[ωB97M-V//ωB97X-D3(BJ)] gaseous GeCl3(dmp), name: trichloro(3-dimethylaminopropyl)germane: Cl 3p component of the MO hosting the attached electron after geometry relaxation of the anion = 37 %, Ge 4s component of the MO hosting the attached electron after geometry relaxation of the anion = 25 %, Ge 4p component of the MO hosting the attached electron after geometry relaxation of the anion = 22 %, C 2p component of the MO hosting the attached electron after geometry relaxation of the anion = 5 %, √⟨r²⟩ of the excess-electron orbital at the anion's equilibrium structure = 2.3 angstrom
[ωB97M-V//ωB97X-D3(BJ)] gaseous SnCl3(O2CH), name: trichloro(formato)tin: Cl 3p component of the MO hosting the attached electron after geometry relaxation of the anion = 43 %, Sn 5s component of the MO hosting the attached electron after geometry relaxation of the anion = 33 %, Sn 5p component of the MO hosting the attached electron after geometry relaxation of the anion = 15 %, √⟨r²⟩ of the excess-electron orbital at the anion's equilibrium structure = 2.3 angstrom
[ωB97M-V//ωB97X-D3(BJ)] gaseous SiCl3(OiPr), name: trichloro(isopropoxy)silane: Cl 3p component of the MO hosting the attached electron after geometry relaxation of the anion = 38 %, Si 3s component of the MO hosting the attached electron after geometry relaxation of the anion = 29 %, Si 3p component of the MO hosting the attached electron after geometry relaxation of the anion = 24 %, portion of the geometry-optimised anion's extra-electron orbital falling outside the shells occupied in the free atoms = 4 %, √⟨r²⟩ of the excess-electron orbital at the anion's equilibrium structure = 2.1 angstrom
[ωB97M-V//ωB97X-D3(BJ)] gaseous SnHCl3, name: trichlorohydridotin: Cl 3p component of the MO hosting the attached electron after geometry relaxation of the anion = 42 %, Sn 5s component of the MO hosting the attached electron after geometry relaxation of the anion = 30 %, Sn 5p component of the MO hosting the attached electron after geometry relaxation of the anion = 21 %, √⟨r²⟩ of the excess-electron orbital at the anion's equilibrium structure = 2.3 angstrom
[ωB97M-V//ωB97X-D3(BJ)] gaseous GeCl3(OH), name: trichloro(hydroxy)germane: Cl 3p component of the MO hosting the attached electron after geometry relaxation of the anion = 46 %, Ge 4s component of the MO hosting the attached electron after geometry relaxation of the anion = 30 %, Ge 4p component of the MO hosting the attached electron after geometry relaxation of the anion = 15 %, O 2p component of the MO hosting the attached electron after geometry relaxation of the anion = 4 %, √⟨r²⟩ of the excess-electron orbital at the anion's equilibrium structure = 2.2 angstrom
[ωB97M-V//ωB97X-D3(BJ)] gaseous SiHCl3, name: trichlorosilane (TCS): Cl 3p component of the MO hosting the attached electron after geometry relaxation of the anion = 37 %, Si 3p component of the MO hosting the attached electron after geometry relaxation of the anion = 33 %, Si 3s component of the MO hosting the attached electron after geometry relaxation of the anion = 24 %, portion of the geometry-optimised anion's extra-electron orbital falling outside the shells occupied in the free atoms = 4 %, √⟨r²⟩ of the excess-electron orbital at the anion's equilibrium structure = 2.0 angstrom
[ωB97M-V//ωB97X-D3(BJ)] gaseous SnPhCl3, name: trichloro(phenyl)tin: Cl 3p component of the MO hosting the attached electron after geometry relaxation of the anion = 36 %, Sn 5s component of the MO hosting the attached electron after geometry relaxation of the anion = 28 %, Sn 5p component of the MO hosting the attached electron after geometry relaxation of the anion = 24 %, C 2p component of the MO hosting the attached electron after geometry relaxation of the anion = 6 %, √⟨r²⟩ of the excess-electron orbital at the anion's equilibrium structure = 2.3 angstrom
[ωB97M-V//ωB97X-D3(BJ)] gaseous GeFCl3, name: trichlorofluorogermane: Cl 3p component of the MO hosting the attached electron after geometry relaxation of the anion = 49 %, Ge 4s component of the MO hosting the attached electron after geometry relaxation of the anion = 32 %, Ge 4p component of the MO hosting the attached electron after geometry relaxation of the anion = 11 %, √⟨r²⟩ of the excess-electron orbital at the anion's equilibrium structure = 2.2 angstrom
[ωB97M-V//ωB97X-D3(BJ)] gaseous COCl2, name: carbonyl chloride: Cl 3p component of the MO hosting the attached electron after geometry relaxation of the anion = 56 %, C 2s component of the MO hosting the attached electron after geometry relaxation of the anion = 23 %, C 2p component of the MO hosting the attached electron after geometry relaxation of the anion = 12 %, O 2p component of the MO hosting the attached electron after geometry relaxation of the anion = 6 %, √⟨r²⟩ of the excess-electron orbital at the anion's equilibrium structure = 2.0 angstrom
[ωB97M-V//ωB97X-D3(BJ)] gaseous SiFCl3, name: trichlorofluorosilane: Cl 3p component of the MO hosting the attached electron after geometry relaxation of the anion = 39 %, Si 3s component of the MO hosting the attached electron after geometry relaxation of the anion = 31 %, Si 3p component of the MO hosting the attached electron after geometry relaxation of the anion = 21 %, portion of the geometry-optimised anion's extra-electron orbital falling outside the shells occupied in the free atoms = 5 %, √⟨r²⟩ of the excess-electron orbital at the anion's equilibrium structure = 2.1 angstrom
[ωB97M-V//ωB97X-D3(BJ)] gaseous GeCl3(OtBu), name: (tert-butoxy)trichlorogermane: Cl 3p component of the MO hosting the attached electron after geometry relaxation of the anion = 46 %, Ge 4s component of the MO hosting the attached electron after geometry relaxation of the anion = 30 %, Ge 4p component of the MO hosting the attached electron after geometry relaxation of the anion = 13 %, O 2p component of the MO hosting the attached electron after geometry relaxation of the anion = 5 %, √⟨r²⟩ of the excess-electron orbital at the anion's equilibrium structure = 2.2 angstrom
[ωB97M-V//ωB97X-D3(BJ)] gaseous SnCl3(OSiMe3), name: trichloro(trimethylsiloxo)tin: Cl 3p component of the MO hosting the attached electron after geometry relaxation of the anion = 44 %, Sn 5s component of the MO hosting the attached electron after geometry relaxation of the anion = 34 %, Sn 5p component of the MO hosting the attached electron after geometry relaxation of the anion = 15 %, √⟨r²⟩ of the excess-electron orbital at the anion's equilibrium structure = 2.3 angstrom
[ωB97M-V//ωB97X-D3(BJ)] gaseous POCl2, name: dichlorooxophosphorus: Cl 3p component of the MO hosting the attached electron after geometry relaxation of the anion = 34 %, O 2p component of the MO hosting the attached electron after geometry relaxation of the anion = 28 %, P 3s component of the MO hosting the attached electron after geometry relaxation of the anion = 18 %, P 3p component of the MO hosting the attached electron after geometry relaxation of the anion = 16 %, √⟨r²⟩ of the excess-electron orbital at the anion's equilibrium structure = 1.9 angstrom
[ωB97M-V//ωB97X-D3(BJ)] gaseous GeCl3(NH2), name: aminotrichlorogermane: Cl 3p component of the MO hosting the attached electron after geometry relaxation of the anion = 45 %, Ge 4s component of the MO hosting the attached electron after geometry relaxation of the anion = 28 %, Ge 4p component of the MO hosting the attached electron after geometry relaxation of the anion = 18 %, √⟨r²⟩ of the excess-electron orbital at the anion's equilibrium structure = 2.2 angstrom
[ωB97M-V//ωB97X-D3(BJ)] gaseous ClF, name: chlorine monofluoride: Cl 3p component of the MO hosting the attached electron after geometry relaxation of the anion = 89 %, F 2p component of the MO hosting the attached electron after geometry relaxation of the anion = 9 %, √⟨r²⟩ of the excess-electron orbital at the anion's equilibrium structure = 1.3 angstrom
[ωB97M-V//ωB97X-D3(BJ)] gaseous SnFCl3, name: trichlorofluorotin: Cl 3p component of the MO hosting the attached electron after geometry relaxation of the anion = 47 %, Sn 5s component of the MO hosting the attached electron after geometry relaxation of the anion = 37 %, Sn 5p component of the MO hosting the attached electron after geometry relaxation of the anion = 9 %, √⟨r²⟩ of the excess-electron orbital at the anion's equilibrium structure = 2.3 angstrom
[ωB97M-V//ωB97X-D3(BJ)] gaseous SnCl4(PH3), name: tetrachloro(phosphine)tin: Cl 3p component of the MO hosting the attached electron after geometry relaxation of the anion = 46 %, Sn 5s component of the MO hosting the attached electron after geometry relaxation of the anion = 36 %, Sn 5p component of the MO hosting the attached electron after geometry relaxation of the anion = 10 %, √⟨r²⟩ of the excess-electron orbital at the anion's equilibrium structure = 2.4 angstrom
[ωB97M-V//ωB97X-D3(BJ)] gaseous BrCl, name: bromine monochloride: Cl 3p component of the MO hosting the attached electron after geometry relaxation of the anion = 65 %, Br 4p component of the MO hosting the attached electron after geometry relaxation of the anion = 32 %, √⟨r²⟩ of the excess-electron orbital at the anion's equilibrium structure = 1.9 angstrom
[ωB97M-V//ωB97X-D3(BJ)] gaseous GeCl2Br, name: bromodichlorogermyl radical: Cl 3p component of the MO hosting the attached electron after geometry relaxation of the anion = 29 %, Ge 4s component of the MO hosting the attached electron after geometry relaxation of the anion = 25 %, Br 4p component of the MO hosting the attached electron after geometry relaxation of the anion = 24 %, Ge 4p component of the MO hosting the attached electron after geometry relaxation of the anion = 20 %, √⟨r²⟩ of the excess-electron orbital at the anion's equilibrium structure = 2.2 angstrom
[ωB97M-V//ωB97X-D3(BJ)] gaseous SnCl3(OPh), name: trichloro(phenoxo)tin: Cl 3p component of the MO hosting the attached electron after geometry relaxation of the anion = 43 %, Sn 5s component of the MO hosting the attached electron after geometry relaxation of the anion = 33 %, Sn 5p component of the MO hosting the attached electron after geometry relaxation of the anion = 14 %, √⟨r²⟩ of the excess-electron orbital at the anion's equilibrium structure = 2.3 angstrom
[ωB97M-V//ωB97X-D3(BJ)] gaseous Si(CH2SiMe3)Cl3, name: trichloro(trimethylsilylmethyl)silane: Cl 3p component of the MO hosting the attached electron after geometry relaxation of the anion = 35 %, Si 3p component of the MO hosting the attached electron after geometry relaxation of the anion = 30 %, Si 3s component of the MO hosting the attached electron after geometry relaxation of the anion = 25 %, portion of the geometry-optimised anion's extra-electron orbital falling outside the shells occupied in the free atoms = 5 %, √⟨r²⟩ of the excess-electron orbital at the anion's equilibrium structure = 2.1 angstrom